HSE run on sodium zinc orthophosphate (NaZnPO₄) (space group #14), V_Na (remark: further charges may be stable) finished: (0/−1) level relative to the valence band maximum = 0.67 eV, (0/−1) level's depth below the conduction band minimum = 5.20 eV
r²SCAN run on strontianite (strontium carbonate), (001)-oriented surface, outermost layer SrO, subsurface 2 O finished: outward relaxation of surface O atoms relative to the slab center = 0.03 Å, outward relaxation of surface Sr atoms relative to the slab center = -0.25 Å
r2SCAN+rVV10 run on indium monobismuthide (InBi) (space group #129), dilute Sr dopant (remark: it replaces Bi) finished: solution energy at the solubility limit = 0.83 eV, volume change ΔV = 4.3 Å³ per solute atom
r²SCAN run on SrMnGe (space group #129), (001)-oriented surface, outermost layer Sr, subsurface Ge, from the bulk band edges finished: EA = 1.92 eV